Calculated properties

Within WC, WSnO<sub>5</sub> [Pm] (at a pressure of 10 GPa) is found to have a volume of 12.5 Å³ per atom. Within DFT (PBE), InB6Sb7 [R3m] is found to have a density of 5.846 g/cm³, a mean distance to the nearest neighbour of 2.330 Å, a lattice constant a of 3.688 Å, a lattice constant c of 74.66 Å and a mean distance from the B site to its 4 nearest neighbours of 2.275 Å. Ba2PSbS6 [Fm-3m] was studied in DFT (LDA), where its energy of formation equals -1.02 eV per atom. ZnCdMg<sub>2</sub>O<sub>4</sub> [P3m1] (+2% biaxial strain parallel to (11-20), zero out-of-plane strain) was studied in PET-OMat-S (machine-learned potential), where its lowest optical phonon at the zone centre (negative if imaginary) equals 60.15 cm⁻¹.